Simulation summary

PBE predicts that Al2Ti [Fm-3m] (remark: without LO-TO splitting) has a top optical phonon of 316 cm-1. PET-OMat-S (machine-learned potential) predicts that InGaPAs [No. 115] (-3.6% biaxial strain in the (110) plane, other dimensions held) (remark: without LO-TO splitting) has a top optical phonon of 354 cm-1. AIREBO (force field) gives C [Fd-3m] (+0.5% biaxial strain in the (111) plane) (remark: without LO-TO splitting) a top optical phonon of 1625 cm-1. Experimentally, unstrained C (diamond, Fd-3m) has a highest zone-centre phonon of 1332 cm⁻¹ (single crystal, T2g, Raman). r2SCAN+rVV10 gives NbReS4 [P-6m2] (remark: without LO-TO splitting) a top optical phonon of 414 cm-1. PBE gives NbMo2 [I4/mmm] (remark: without LO-TO splitting) a top optical phonon of 256 cm-1. MACE-MPA-0 (machine-learned potential) predicts that Ba2PSbTe6 [Fm-3m] (remark: without LO-TO splitting) has a top optical phonon of 198 cm-1. PBEsol gives ordered Ca0.5Sr0.5O2 [No. 97] (+1.5% uniaxial strain along [001]) (remark: without LO-TO splitting) a top optical phonon of 870 cm-1. r2SCAN gives Mg3SbBi [No. 156] (-1.6% biaxial strain in the (0001) plane) (remark: without LO-TO splitting) a top optical phonon of 251 cm-1.